Calculated properties

[r2SCAN+rVV10] trigonal GeBi4STe6 (P-3m1, no. 164), Br_Te (site 3 of 3), substitution level 1/18: substitution energy = -0.22 eV
[PET-OMat-S (machine-learned potential)] tetragonal ordered BeSe0.5Te0.5 (I-42d, no. 122), Bi_Te, substitution level 1/16: substitution energy = 2.31 eV
[r2SCAN+D3(BJ)] hexagonal Zn2Sr2Sb2O (P63/mmc, no. 194), Al_Zn, substitution level 1/12 (remark: doubtful: it includes the strain energy of another functional's geometry): substitution energy = 0.22 eV
[DFT-PBEsol] MgY2HfO6 (R3), S substituting for O (site 1 of 2), 1 in 24 (remark: doubtful: two programs disagree under PBEsol): substitution energy = 4.07 eV
[BEEF-vdW] La2FeSnO6 (R-3), Y substituting for La, 1 in 6 (remark: not the ground state; doubtful: it includes the strain energy of another functional's geometry): substitution energy = 0.23 eV
[optB88-vdW] akimotoite (MgSiO3) (R-3, no. 148), Sn_Si, substitution level 1/14 (remark: doubtful: it includes the strain energy of another functional's geometry): substitution energy = 4.26 eV
[GAM] NbS (P3m1), F substituting for S, 1 in 18 (remark: doubtful: it includes the strain energy of another functional's geometry): substitution energy = -0.78 eV
[DFT-HSE06] Hf3TiO8 (Pm), Nb substituting for Hf (site 3 of 3), 1 in 12 (remark: doubtful: two programs disagree under PBEsol): substitution energy = 2.73 eV
[OFR2] cubic Ni5Mo (F-43m, no. 216), Pb_Mo, substitution level 1/4 (remark: doubtful: it includes the strain energy of another functional's geometry): substitution energy = 1.06 eV
[DFT-PBEsol] tetragonal Ag5PO4Se (P4/nmm, no. 129), Sb_P, substitution level 1/4: substitution energy = 4.85 eV
[MACE-MPA-0 (machine-learned potential)] orthorhombic SnGeSi10 (Pmm2, no. 25), P_Si (site 8 of 10), substitution level 1/20: substitution energy = -0.32 eV
[DFT (LDA)] Sn3GeSi6 (Cm), Ga substituting for Sn (site 1 of 3), 1 in 9: substitution energy = -0.11 eV
[DFT-PBEsol] Ti8C5 (R-3m), S substituting for C (site 3 of 3), 1 in 10: substitution energy = -0.14 eV
[PET-OMat-S (machine-learned potential)] hexagonal SnMn3Ge2 (P6/mmm, no. 191), Al_Sn, substitution level 1/6: substitution energy = 0.05 eV
[optPBE-vdW] Y5ZrN6 (C2/m), B substituting for N (site 1 of 2), 1 in 18: substitution energy = 4.55 eV
[DFT (LDA)] monoclinic Pb7S3Se4 (C2/m, no. 12), P_S (site 1 of 2), substitution level 1/9 (remark: doubtful): substitution energy = 1.83 eV
[DFT-PBEsol] rhombohedral Mn3CrMo2 (R-3m, no. 166), W_Mo, substitution level 1/8 (remark: doubtful: the cells may be in different spin or electronic states, so their differences needn't come from the stated change): substitution energy = -0.08 eV
[DFT-r2SCAN] NbCrP (P31m), As substituting for P (next to 6 Cr and 3 Nb), 1 in 9: substitution energy = 1.16 eV
[DFT-r2SCAN] Nb2AlC MAX phase (P63/mmc), Bi substituting for Al, 1 in 8: substitution energy = 1.66 eV
[r2SCAN+rVV10] tetragonal Zn3Rh4Sb (I4/mmm, no. 139), Pb_Sb, substitution level 1/4: substitution energy = 1.11 eV
[DFT-r2SCAN] Zr2Ni12Si7 (P-3), Ge substituting for Si (6-fold site), 1 in 14: substitution energy = 0.42 eV
[DFT-PBEsol] tetragonal Pd6MoMg (P4/mmm, no. 123), Co_Pd (next to 4 Mo and 8 Pd), substitution level 1/24: substitution energy = 0.41 eV
[DFT-r2SCAN] monoclinic Mn3Ni2O8 (C2/m, no. 12), Sb_Ni, substitution level 1/8 (remark: doubtful): substitution energy = 1.96 eV
[DFT-PBEsol] tetragonal SnZnTl2Se4 (I-42m, no. 121), Bi_Zn, substitution level 1/4: substitution energy = 1.52 eV
[DFT-PBEsol] rhombohedral SnTiPb2O6 (R3, no. 146), Bi_Pb (site 2 of 2), substitution level 1/8: substitution energy = 1.44 eV
[DFT-r2SCAN] Zr3GeN (Cmcm), C substituting for N, 1 in 6: substitution energy = 1.83 eV
[DFT-HSE06] θ-Al2O3 (C2/m), Ge substituting for O (site 2 of 3), 1 in 36 (remark: doubtful: it includes the strain energy of another functional's geometry): substitution energy = 12.43 eV
[MACE-MPA-0 (machine-learned potential)] Ir3Co (P-6m2), Ru substituting for Co, 1 in 9: substitution energy = -0.04 eV
[HSE06+D3(BJ)] triclinic HfSSe (P1, no. 1), P_Se (site 1 of 5), substitution level 1/10 (remark: doubtful: it includes the strain energy of another functional's geometry): substitution energy = 2.57 eV
[DFT-r2SCAN] rhombohedral Sr2RbO6I (R-3, no. 148), Br_I, substitution level 1/4 (remark: doubtful): substitution energy = 4.78 eV
[DFT-HSE06] rhombohedral Al6Ge5 (R-3c, no. 167), Au_Ge (6-fold site), substitution level 1/20 (remark: doubtful: it includes the strain energy of another functional's geometry): substitution energy = 0.19 eV
[vdW-DF2] orthorhombic RbC2N2I3 (Pmmn, no. 59), Se_I (1-fold site), substitution level 1/12 (remark: doubtful: it includes the strain energy of another functional's geometry): substitution energy = 0.97 eV